First-principles data

According to LAK, Ta₂SiGe₃ (C2) has an average DOS within approximately ±0.2 eV of the Fermi level of 0.255 states/eV per atom.
At the vdW-DF2 level, Pt₂NiAgAl₆ (P3m1) shows an average DOS within approximately ±0.2 eV of the Fermi level of 0.195 states/eV per atom.
At the vdW-DF-C09 level, Mg₂LiCd₃Cu₂ (C222) shows an average DOS within approximately ±0.2 eV of the Fermi level of 0.233 states/eV per atom.
According to DFT (PBEsol), La₄PtZn₂Pd (Pmm2) has an average DOS within approximately ±0.2 eV of the Fermi level of 1.021 states/eV per atom.
According to rSCAN, delta-Al₃Ni₂ (+2.25% shear strain between [1-100] and [0001]) has an average DOS within approximately ±0.2 eV of the Fermi level of 0.241 states/eV per atom.
At the DFT (PBEsol) level, MnFePtNi (P4mm) (at 12 GPa) (remark: not the ground state; doubtful: the cell's symmetry or starting geometry may have kept it from a lower structure) shows an average DOS within approximately ±0.2 eV of the Fermi level of 1.344 states/eV per atom, an average Fermi velocity of 2.156 10⁵ m/s, a spin polarisation near the Fermi level of 14.31 % and a largest local magnetic moment (spin contribution) of 2.270 μB.
At the HISS level, In4AlN3As2 (Cm) shows an average DOS within approximately ±0.2 eV of the Fermi level of 0.037 states/eV per atom.
At the r²SCAN+SOC level, NbCu₃Al (Cmcm) (+1.5% uniaxial strain along [001], other dimensions held) shows an average DOS within approximately ±0.2 eV of the Fermi level of 0.448 states/eV per atom.
According to DFT (PBEsol), Ti₂SiC MAX phase (remark: doubtful) has an average DOS within approximately ±0.2 eV of the Fermi level of 0.363 states/eV per atom.
At the HSE06 hybrid DFT level, Ca₃ZnO (Pm-3m) (+2% biaxial strain in the (110) plane) shows an average DOS within approximately ±0.2 eV of the Fermi level of 0.439 states/eV per atom, a strain energy of 4.917 meV per atom and a mean in-plane stress σ∥ (positive = tensile) of 1.854 GPa.
At the WC level, Y₃Ge₇ (Cmmm) (+3.6% biaxial strain in the (001) plane) shows an average DOS within approximately ±0.2 eV of the Fermi level of 0.382 states/eV per atom.
At the DFT (PBEsol) level, WMn₂Ge (P4/mmm) (+2.25% biaxial strain in the (001) plane) shows an average DOS within approximately ±0.2 eV of the Fermi level of 0.506 states/eV per atom, an average Fermi velocity of 3.123 10⁵ m/s, a strain energy of 17.29 meV per atom and a mean in-plane stress σ∥ (positive = tensile) of 9.559 GPa.